Q: What does HISS give for a Si vacancy with 2 N in place of 2 C beside it near the interface of nitrided SiO2 on the polar faces of 4H-SiC (3.2 Å from interface 1 into the 4H-SiC, Si-face (0001) 4H-SiC in contact with nitrided SiO2) (remark: one site in one model; the same calculation in HSE06 missed its lab check)?
A: The Fermi level above the 4H-SiC VBM at which charge states -1 and -2 have equal formation energy is 2.65 eV.